rutile SnO2 [P42/mnm]
functional: DFT (PBEsol)
heat of formation: -1.54 eV per atom
measured: formation enthalpy -577.63 kJ/mol (tetragonal, 298 K)

Sn2HfSiO8 [C2, No. 5]
functional: DFT (PBEsol)
remark: doubtful: it includes the strain energy of another functional's geometry
heat of formation: -2.12 eV per atom

Ba2HfPbO6 [P4/mmm]
functional: PW91
remark: doubtful: it includes the strain energy of another functional's geometry
heat of formation: -2.69 eV per atom

RbGaSiO4 [P63]
functional: DFT (PBE)
heat of formation: -2.34 eV per atom

ordered Pt2Ge1.5Si1.5 [Pm, No. 6]
functional: DFT (PBEsol)
heat of formation: -0.50 eV per atom

PtNi3Ge4 [Pm, No. 6]
functional: AM05
heat of formation: -0.41 eV per atom

SnC [I-4m2, No. 119]
functional: PET-OMat-S (machine-learned potential)
heat of formation: 1.22 eV per atom

KSn2 [Fd-3m, No. 227]
functional: TPSS
remark: doubtful
heat of formation: -0.20 eV per atom

Ga2AlN2Sb [P3m1, No. 156]
functional: MACE-MPA-0 (machine-learned potential)
heat of formation: -0.50 eV per atom

rutile HfO2
functional: SCAN
heat of formation: -3.88 eV per atom
measured: HfO2 (monoclinic, P21/c): formation enthalpy -1144.7 kJ/mol (298 K)

BaSnZrTiO6 [F-43m, No. 216]
functional: rSCAN
remark: doubtful: it includes the strain energy of another functional's geometry
heat of formation: -3.00 eV per atom

Ag2Hg [I4/mmm]
functional: DFT (PBE)
heat of formation: 0.05 eV per atom